Simulation summary

crystal, space group, functional, E_f [eV per atom]
IrSF, "P3m1, No. 156", LDA, -1.1